With DD-PBE0 on HSE06 geometries, we obtain for substitutional Ti on the Si site next to substitutional O on the C site in 4H-SiC (4H polytype, charge -1, spin 1/2, on the hexagonal site of C and the quasi-cubic site of Si, about Cs symmetry, nucleus: Si with 4 C at 1.85 to 1.89 Å, 2.93 Å from the atom with the most spin, mean of 2 alike) a Voronoi spin population of the atom of 0.015 electrons. Calculations on an O monovacancy next to substitutional Nb on the Hf site in monoclinic HfO2 (P21/c) (charge -2, spin 1/2, on the O site with 4 Hf at a mean 2.20 Å, about C1 symmetry, nucleus: Hf with 6 O at 2.07 to 2.26 Å, 3.14 Å from the atom with the most spin) with DD-PBE0 on HSE06 geometries yield a Voronoi spin population of the atom of 0.003 electrons. Calculations on a substitutional In dopant next to a substitutional Au dopant in diamond cubic Si (Fd-3m) (charge 0, spin 1, about C3v symmetry, nucleus: Si with 3 Si at 2.34 to 2.36 Å and 1 Au at 2.40 Å, 2.4 Å from the atom with the most spin, mean of 3 alike) with DD-PBE0 on HSE06 geometries (remark: the ground state is unsure) yield a Voronoi spin population of the atom of 0.220 electrons.